First-principles data

Task: estimate the LAK on r2SCAN geometries result for an O atom (bonded to 1 In, 1 Ga and 2 Zn; 2.92 Å from the defect) at an O vacancy (charge +2; the missing O was bonded to 1 In and 2 Zn; nearest metals In at 2.3 Å, Zn at 2.5 Å, Zn at 2.8 Å, Ga at 3.2 Å and Ga at 3.4 Å) in amorphous InGaZnO4 with a low mass density of 4.75 g cm⁻³ (remark: such values missed their lab check; a learned potential made the glass).
Answer: ¹⁷O quadrupolar coupling constant C_Q 1.07 MHz